Calculated properties

[r2SCAN] In5GaS7 (space group P21/m): mean Bader charge (In) = 1.25 e, mean Bader charge (Ga) = 0.68 e, mean Bader charge (S) = -0.99 e
[HSE06] Bi2GaS4Cl (space group No. 12): calculated least direct gap = 2.18 eV, calculated band gap with spin-orbit coupling = 1.95 eV, calculated least direct gap with spin-orbit coupling = 2.01 eV
[r2SCAN] La6YAl2 (space group C2/m) (remark: metallic, and in good metals electrons carry most of the heat): bulk over shear modulus = 1.86, longitudinal sound speed = 3.19 km/s, transverse sound speed = 1.79 km/s, mean sound speed = 1.99 km/s, Debye temperature = 185 K, minimum lattice thermal conductivity = 0.37 W/(m K)
[r2SCAN] Ca2CoRhSn4 (space group No. 38): electrons per atom (filled shells, Sn 5p) = 3.0, band centre from the Fermi level (filled shells, Sn 5p) = -3.06 eV
[r2SCAN] nickel hydrogencyanamide (NiC2N4H2) (space group No. 58): bulk modulus = 36 GPa
[r2SCAN+rVV10] Au2GeBr6 (space group No. 15): electrons per atom (filled shells, Au 5d) = 9.7, band centre from the valence band top (filled shells, Au 5d) = -3.06 eV, electrons per atom (filled shells, Ge 4s) = 1.2, band centre from the valence band top (filled shells, Ge 4s) = -10.95 eV, electrons per atom (filled shells, Ge 4p) = 2.0, electrons per atom (filled shells, Br 4p) = 5.3
[r2SCAN] ScFeSi2 (space group No. 64): shear modulus = 100 GPa, Young's modulus = 242 GPa, Poisson ratio = 0.21, density = 4.63 g/cm³, hydrostatic bulk modulus = 136 GPa, universal anisotropy index = 0.14 [lab value: density = 4.52 g/cm³ (X-ray density, X-ray diffraction)]
[HSE06] Cu4CrS4 (space group No. 121): calculated band gap = 0.48 eV
[r2SCAN+U shifted to the HSE06 gap] RbTlUCl6 (space group No. 163): refractive index at 589 nm (across c) = 1.71, refractive index at 589 nm (along c) = 1.67
[r2SCAN] Ba2Sr6Ir (space group Fm-3m): nearest neighbours (Sr–Ir) = 2.94 Å, nearest neighbours (Ba–Sr) = 4.37 Å
[r2SCAN] Sc2ZrNiIr2Al3 (space group No. 38): mean Bader charge (Sc) = 1.60 e, mean Bader charge (Zr) = 1.64 e, mean Bader charge (Ni) = -3.09 e, mean Bader charge (Ir) = -2.94 e, mean Bader charge (Al) = 1.38 e
[r2SCAN+rVV10 shifted to the HSE06 gap] CsCrSnSe4 (space group No. 6): calculated onset above band gap = 0.46 eV, onset of direct absorption at 10 per μm = 2.37 eV, direct absorption at 589 nm = 4.5 per μm, efficiency of an ideal solar cell 0.5 μm thick by direct absorption = 19.8 %